Simulation summary

CaGa3 (space group I4_1/amd, tetragonal)
functional: r2SCAN+rVV10
calculated density: 5.05 g/cm3
ΔE vs. competing phases: 2 meV/atom
cohesive energy E_c: 3.32 eV/atom
electronic DOS g(E_F): 0.26 per eV per atom

O8SbScSn2 (space group P2, monoclinic)
functional: DFT (r2SCAN)
calculated density: 6.27 g/cm3
ΔE vs. competing phases: 18 meV/atom
cohesive energy E_c: 5.18 eV/atom

Cl2NSc2 (space group R-3m, rhombohedral)
functional: r2SCAN+rVV10
calculated density: 3.41 g/cm3
ΔE vs. competing phases: -42 meV/atom
cohesive energy E_c: 5.51 eV/atom
electronic DOS g(E_F): 0.28 per eV per atom

Au3InSb2 (space group P6_3/mmc, hexagonal)
functional: r2SCAN+rVV10
calculated density: 11.50 g/cm3
cohesive energy E_c: 3.36 eV/atom
electronic DOS g(E_F): 0.436 per eV per atom

B4CaCo4La (space group P4/mmm, tetragonal)
functional: DFT (r2SCAN)
calculated density: 5.95 g/cm3
ΔE vs. competing phases: 3 meV/atom
cohesive energy E_c: 5.36 eV/atom
electronic DOS g(E_F): 0.35 per eV per atom

Cu2LiP2Yb (space group P-3m1, trigonal)
functional: DFT (r2SCAN)
calculated density: 6.92 g/cm3
ΔE vs. competing phases: -52 meV/atom
cohesive energy E_c: 3.87 eV/atom
electronic DOS g(E_F): 0.68 per eV per atom

LaVMnB6 (space group Imm2)
functional: DFT (r2SCAN)
calculated density: 5.79 g/cm3
cohesive energy E_c: 6.05 eV/atom
electronic DOS g(E_F): 0.239 per eV per atom

BiSbTh (space group I4/mmm, tetragonal)
functional: DFT (r2SCAN)
calculated density: 9.97 g/cm3
ΔE vs. competing phases: 16 meV/atom
cohesive energy E_c: 4.40 eV/atom
electronic DOS g(E_F): 0.30 per eV per atom

La4ReRuU (space group Cc, monoclinic)
functional: DFT (r2SCAN)
calculated density: 8.91 g/cm3
cohesive energy E_c: 5.11 eV/atom
electronic DOS g(E_F): 1.112 per eV per atom

BiO4ThY2 (space group P4/mmm, tetragonal)
functional: DFT (r2SCAN)
calculated density: 7.78 g/cm3
cohesive energy E_c: 6.87 eV/atom
electronic DOS g(E_F): 0.075 per eV per atom

BaF3I3Ra2 (space group Cmme, orthorhombic)
functional: DFT (r2SCAN)
calculated density: 6.17 g/cm3
ΔE vs. competing phases: 2 meV/atom
cohesive energy E_c: 4.42 eV/atom

FK (space group Fm-3m, cubic)
functional: r2SCAN+rVV10
calculated density: 2.62 g/cm3
ΔE vs. competing phases: -562 meV/atom
cohesive energy E_c: 3.87 eV/atom
lab value: density 2.524 g/cm³ (halite type, X-ray density), cohesive energy 3.77 eV per atom